Simulation summary

Q: What does B3LYP-D4/C-PCM give for the second TS for breaking the Si-Si bond of SiF3-SiH2OH (model cluster for silicon) by water in water (3 further explicit waters, in pure water, associative path; at this point: Si-Si breaks)?
A: The Si-Si distance (bond to the leaving group) is 3.358 Å and the magnitude of the imaginary frequency is 101 cm-1.

Task: estimate the r²SCAN result for a perfect crystal of fluorite NiSi2 (pulled normal to (113) at 0 K with the lateral lattice held and no shear, in its smallest cell, which allows no slip, tension positive).
Answer: normal stress (at 30% strain) 23.5 GPa and normal stress (at 33% strain) 21.8 GPa

Q: What does r²SCAN give for one excess Mn atom in hydrogenated a-SiCN at 39 at.% H (mean over cells' lowest sites) (remark: not checked against measurements; the glass is a bond-switching model)?
A: The transition level above valence band (+2/0) is 1.07 eV.

Task: estimate the B3LYP-D4/C-PCM result for the aqueous cleavage of the Si-O bond of Si(OH)3-OH by water (helped by HF) (3 further explicit waters, etchant at 1 mol/L, associative path) (remark: this method missed its lab check).
Answer: Gibbs energy rise at 25 °C (between the two points that set ωB97M-V's barrier) 82.0 kJ/mol

Task: estimate the PBEsol ΔSCF on r²SCAN+rVV10 geometries result for a surface Cl atom (bonded to Si of the adsorbate; 1.7 Å above the adsorbate-free surface's top heavy atom) beside reacted SiF2 (turned into ClF2Si (with Cl from the slab, on Si)) on Si(100)-(2×1):Cl with Cl–Si–Si–Cl dimers (coverage 0.85 per nm²) (remark: its lab check passed, but had no case like this; other products may be lower).
Answer: core-level Cl 2p3/2 binding energy (from the vacuum level of the adsorbate-free surface, calibrated to one measured line) 205.25 eV

Task: estimate the r²SCAN ΔSCF on r²SCAN+rVV10 geometries result for a Si atom (bonded to H and 2 Cl, and to 3 Ru of the surface) of intact adsorbed SiCl2 on Ru(0001), with a full layer of H in fcc hollows (coverage 0.99 per nm²) (remark: its lab check passed, but had no case like this; a bond of the surface opens).
Answer: core-level Si 2p3/2 binding energy (from the Fermi level, calibrated to one measured line) 100.93 eV

Task: estimate the optB88-vdW//rev-vdW-DF2 result for conversion of the ring species cyclo[CCH2CH2CHCHCHCH2CH]* to cyclo[CCH2CH2CCHCH2CHCH]* with release of H* onto Ir(100) (remark: the same calculation in rev-vdW-DF2 missed its lab check).
Answer: activation barrier from the adsorbed reactant 0.50 eV

Q: What does r²SCAN+rVV10 give for the band of the rock of CH3 bonded to Si (mixed with the antisymmetric Si-C stretch of CH3 bonded to Si; the 2nd highest in wavenumber of 3 such; 2 modes per cell) at the reacting site after the step SiMe3(NMe2) → SiMe3* + NMe2* on O/Mo(110) (2×1), 0.5 ML in threefold hollow sites (1.1 nm² cell) (remark: such values missed their lab check in r2SCAN+rVV10; the product may have lower forms)?
A: The harmonic wavenumber (intensity-weighted mean) is 758 cm-1 and the harmonic wavenumber with D in place of H is 622 cm-1.

Q: What does RPBE on r²SCAN geometries give for Ni migration by the vacancy mechanism in TiSi2 in Cmcm (on Ti's site, paired with a vacancy of Ti, axes a < c < b) (remark: not checked against measurements)?
A: The solute-vacancy binding energy (positive if they attract) is 0.07 eV.

Q: What does HSE06 give for a Mo dopant on an Al site (MoAl) in w-AlN (charge -1, spin 2, about C1 symmetry, nucleus: Mo with 4 N at 2.11 to 2.18 Å, part of the defect and with the most spin)?
A: The net spin on the atom (in its Voronoi cell) is 2.869 electrons, the net s spin on the atom (in its PAW sphere) is 0.013 electrons, the net p spin on the atom (in its PAW sphere) is 0.028 electrons, the net d spin on the atom (in its PAW sphere) is 2.261 electrons and the net f spin on the atom (in its PAW sphere) is 0.001 electrons.

Task: estimate the GGA-PBEsol result for Zn0.67Mg0.33O in the flat-layer P6_3/mmc-type hexagonal structure (planarity imposed), cation sites 4.17% occupied by In and 2.08% vacant for charge neutrality (stress-free, one quasi-random Zn29Mg16In2O48 cell) (remark: not checked against measurements).
Answer: energy relative to the wurtzite phase 29.3 meV per formula unit

Task: estimate the HSE06 on r²SCAN geometries result for an O atom (bonded to 1 In and 2 Ga; 3.66 Å from the defect) at interstitial H (charge +1; as a hydroxyl; nearest metals Ga at 2.3 Å, Ga at 2.5 Å, Ga at 2.6 Å, Ga at 3.0 Å and Ga at 3.2 Å) in amorphous InGaO_x (In/Ga = 1/5) (remark: such values missed their lab check; a learned potential made the glass).
Answer: quadrupole coupling C_Q of ¹⁷O 5.52 MHz

Q: What does LDA on r²SCAN+rVV10 geometries give for an unsupported 6-cation-layer ZrO2 (001) slab cleaved from the antipolar Pbca phase (indexed on a 10.1 × 5.3 × 5.1 Å cell, bare, doped with 1 Ti for Zr per 53 Å² cell, dopants in the outermost cation layer) (remark: not checked against measurements)?
A: The solution energy (taking up rutile TiO2 and giving off monoclinic ZrO2) is -0.386 eV per Ti and the change on doping in the vacuum-level step (face near the dopants minus far face) is 0.18 eV.

Q: What does transition-state theory with Eckart tunneling on ωB97M-V//ωB97X-D3(BJ) give for the gas-phase ligand-exchange reaction Mo(CH3)2F4 + Al(CH3)3 → Mo(CH3)3F3 + Al(CH3)2F (remark: not checked against measurements; a lower saddle may exist; overstated, as the saddle lies below the reactants; the pair may be trapped as a complex)?
A: The log10 of the reaction probability per collision (100 °C, high-pressure limit) is -3.0, the log10 of the reaction probability per collision (200 °C, high-pressure limit) is -3.8, the log10 of the reaction probability per collision (300 °C, high-pressure limit) is -4.2 and the log10 of the reaction probability per collision (400 °C, high-pressure limit) is -4.5.

Q: What does r²SCAN on r²SCAN+rVV10 geometries give for a surface O atom (bonded to Hf, and to Hf of the adsorbate; 0.1 Å above the adsorbate-free surface's top heavy atom) beside reacted Hf(NEt2)4 (turned into C16H41HfN4 (with H from the slab, on O)) on hydroxylated monoclinic HfO2(-111) surface (2.3 terminal OH/nm², 2.3 bridging OH/nm²) (coverage 0.57 per nm²) (remark: other products may be lower)?
A: The Bader charge of O (ground state) is -1.25 e and the Bader charge of O (with the core hole, counting its charge) is -0.76 e.

Task: estimate the r²SCAN+rVV10 result for wurtzite GaN co-doped with Li (12.5% of cation sites) and Hf (25% of cation sites) (stress-free, one quasi-random Ga30Hf12Li6N48 cell, uniform polarization reversal through the layered hexagonal structure) (remark: not checked against measurements).
Answer: switching barrier 145.9 meV per formula unit, energy of the reversed state relative to the start, with the dopants left in place -2.5 meV per formula unit and spontaneous polarization (half the charge switched along c) 110.7 μC/cm²

Task: estimate the result of a mean-field microkinetic model on rev-vdW-DF2 (worse than guessing on published processes) for thermal ALD of NiSi with a NiCl2 half-cycle followed by a SiH3CH3 half-cycle on Ni/Si-terminated NiSi(010), axis setting b < a < c (doses: 10 Pa for 2 s then 100 Pa for 10 s, with 5 s purges) (remark: this model missed its lab check; growth may be false or begin too cold, as the functionals may put it too far downhill; growth from the precursor alone may be false; some by-products' volatility is assumed; saturation is unsure, as dense layers rebuild the surface; self-limited growth, off the film's composition, with solid C favoured; not yet steady; growth may be false, as a reactant would probably just condense).
Answer: net Ni growth per cycle (100 °C) 7.7 atoms/nm² and net Si growth per cycle (100 °C) 0.020 atoms/nm²

Q: What does r²SCAN+rVV10 give for one Cl2 molecule in TiSi2O6 in non-crystalline form (at one cell's bottleneck, in a ring of 2 Ti, 4 Si and 6 O atoms, centred 2.27 Å from the nearest atom of the undisturbed glass, closest contact Cl to O 2.69 Å) (remark: a learned potential made the glass; bonds of the glass change; for the intact gas, which may also react with the glass)?
A: The length of the hop over the barrier is 6.5 Å, the largest net move of an atom of the glass in the hop over the barrier is 0.6 Å, the barrier of that single hop from its shallower side (at coarser settings) is 1.71 eV and the barrier of that single hop from its deeper side (at coarser settings) is 1.99 eV.

Task: estimate the r²SCAN result for N substituting for O near the a-HfO2/a-InGaZn4O7 interface (6.7 Å into the amorphous InGaZn4O7 from interface 1) (remark: one site in one model; one charge is only metastable; the glass itself may hold the carrier; includes a wider rearrangement of the stack; an unsure charge correction; its depth differs with its charge; the same calculation in HSE06 missed its lab check).
Answer: transition level above valence band of amorphous InGaZn4O7 (+4/+3) 1.98 eV

Task: estimate the r²SCAN+rVV10 result for the band of the Si-O stretch of O bonded to Ru and Si (one mode per cell) at the reacting site after the step O-H* + RuCpEt(CO)2 → O-Ru(C5H5)(CO)2* + C2H6 on OH-terminated α-cristobalite SiO2(101) with 4.9 single Si-OH groups per nm² (1.6 nm² cell) (remark: not checked against measurements; the product may have lower forms).
Answer: infrared intensity (per cell, field normal to the surface) 330 km/mol

Q: What does rev-vdW-DF2 give for an ordered monolayer of the phosphonic acid C6H6F9O3P (R-PO(OH)2 → RPO3H* + H*, R = 1H,1H,2H,2H-perfluorohexyl, H* on a surface anion) on clean rutile TiO2(110) slab (remark: not checked against measurements; sensitive to the slab's thickness; a small difference, which magnifies errors; at one density or more, protons moved, so the layer isn't quite the equation's product)?
A: The reaction energy per added molecule (on going from 2.61 to 3.49 per nm², negative if favourable) is -1.7 eV.

Q: What does G0W0@ωB97X-D3(BJ)//ωB97X-D3(BJ) give for gaseous AlHPh (name: hydrido(phenyl)aluminium) (remark: not checked against measurements)?
A: The binding energy of occupied level 7 (counted from the highest, with levels of like energy grouped) is 12.6 eV, the binding energy of occupied level 8 (counted from the highest, with levels of like energy grouped) is 12.9 eV, the binding energy of occupied level 9 (counted from the highest, with levels of like energy grouped) is 13.9 eV, the binding energy of occupied level 10 (counted from the highest, with levels of like energy grouped) is 14.2 eV, the binding energy of occupied level 11 (counted from the highest, with levels of like energy grouped) is 14.5 eV and the binding energy of occupied level 12 (counted from the highest, with levels of like energy grouped) is 14.9 eV.

Task: estimate the GGA-PBEsol result for the band of the Zr-F stretch of F bonded to two Zr (mixed with the antisymmetric Zr-F stretch of F bonded to three Zr; the higher in wavenumber of 2 such; 8 modes per cell) on fluorinated monoclinic ZrO2(-111), with 18.0 F per nm² (1.3 nm² cell) (remark: such values missed their lab check in r2SCAN+rVV10; less sure, as it couples to atoms that were held).
Answer: harmonic wavenumber (intensity-weighted mean) 527 cm-1

Task: estimate the r²SCAN result for the Ge–N complex (GeLa–NO) in A-La2O3 (in its lowest form at each charge) (remark: not checked against measurements).
Answer: transition level above valence band (+3/+2) 1.03 eV, pressure coefficient of the transition level's height above the valence band (+3/+2) -35 meV/GPa and pressure coefficient of the transition level's depth below the conduction band (+3/+2) 37 meV/GPa

Q: What does r²SCAN-D4/SMD//B3LYP-D4 give for the aqueous cleavage of the Si-Si bond of SiF-Si across the dimer of a nine-atom cage cut from Si(100) and capped with H (a cluster model of silicon) by water (3 further explicit waters, in pure water, associative path) (remark: this method missed its lab check)?
A: The Gibbs energy of the reactant complex relative to the separated reactants (25 °C) is 21.6 kJ/mol, the Gibbs energy of the first transition state relative to the separated reactants (Si-O forms and H transfer, 25 °C) is 64.9 kJ/mol, the Gibbs energy of the first intermediate relative to the separated reactants (adduct, 25 °C) is 52.5 kJ/mol, the Gibbs energy of the second transition state relative to the separated reactants (Si-Si breaks, 25 °C) is 64.5 kJ/mol, the Gibbs energy of the second intermediate relative to the separated reactants (with the bond broken and a new group on the center, 25 °C) is 50.0 kJ/mol and the Gibbs energy of the third transition state relative to the separated reactants (2 H transfers, 25 °C) is 43.3 kJ/mol.

Task: estimate the HISS result for a Si dangling bond (backed by three O) with P in place of the Si near the interface of SiO2 on Si(001) (model 2) (2.6 Å into the amorphous SiO2 from interface 1) (remark: one site in one model; shallow levels aren't counted).
Answer: stable charge across the gap of Si 0.00 e

Task: estimate the PBEsol on HSE06 geometries result for a Sb dopant on a Ga site (SbGa) in zinc blende GaP (charge -1, spin 1/2, about C3v symmetry, nucleus: Sb with 3 P at 2.59 Å, part of the defect and with the most spin).
Answer: quadrupole coupling eQVzz/h of ¹²¹Sb 272 MHz and net spin on the atom (in its Voronoi cell) 0.263 electrons

Q: What does TASK give for B substituting for Si close to the interface of SiO2 with the polar 4H-SiC surfaces (1.5 Å into the 4H-SiC from interface 2, the C face, (000-1), of 4H-SiC against SiO2, at a site bonded to 4 C) (remark: one site in one model; the same calculation in HSE06 missed its lab check)?
A: The effective correlation energy U (charge 0) is 0.23 eV.

Task: estimate the r²SCAN result for vacancy-mediated Mg diffusion in Nb1 Si2 in P6222, no. 180 (on Si's site, paired with a vacancy of Si) (remark: this method missed its lab check).
Answer: activation energy of diffusion at a fixed vacancy concentration 0.82 eV

Task: estimate the ωB97M-V//ωB97X-D3(BJ) result for the Co(C2H5)(CO)3···Al(CH2CHCH2)(C2H5)2 product complex formed by gas-phase ligand exchange between Co(CH2CHCH2)(CO)3 and Al(C2H5)3 (singlet) (remark: not checked against measurements).
Answer: enthalpy at 298 K relative to the separated reactants 21.9 kJ/mol

Q: What does HSE06 give for a regular Ge-Ge bond with added 2 H near the interface of nitrided GeO2 on Ge(001) (1.1 Å into the Ge from interface 2) (remark: one site in one model; the passivant doesn't stay bonded at the defect; its depth differs with its charge; not checked against measurements)?
A: The binding energy (positive if bound) relative to 2 free H atoms (charge +2 before and after) is 5.47 eV and the binding energy (positive if bound) relative to 2 free H atoms (Fermi level at the VBM of Ge) is 4.31 eV.

Q: What does detailed balance with unit sticking on r²SCAN+rVV10//rev-vdW-DF2 give for ZrCp2Cl2 adsorbed on Al-terminated D023-ZrAl3(110) (remark: the same calculation in rev-vdW-DF2 missed its lab check on binding energies)?
A: The log10 of the desorption rate constant in s⁻¹ (200 °C) is 6.9, the log10 of the desorption rate constant in s⁻¹ (300 °C) is 8.7 and the log10 of the desorption rate constant in s⁻¹ (400 °C) is 9.9.